Computed values

## Sr2SnPtO6 in Fm-3m
EV93 results
onset of the high-absorption region (α ≥ 10/μm): 2.654 eV
589 nm reflectivity: 19.92 %
real part of the complex refractive index at 589 nm: 2.606
absorption index k at 589 nm: 0.119
real part of the complex refractive index at 193 nm: 1.799
absorption index k at 193 nm: 0.786

## SnSb2Se2Te2 in I-4m2
PBEsol results
ΔE_f: -0.12 eV per atom

## In2Ga3P4Sb in Cm, uniaxial strain ∥ [010]: -1.2%
PET-OMat-S (machine-learned potential) results
volume per atom: 24.4 Å³/atom

## CoZr4N5 in I4/m, spin polarisation off
OFR2 results
remark: doubtful: it includes the strain energy of another functional's geometry
ΔE vs. the FM-initialized calculation: 894.8 meV per Co atom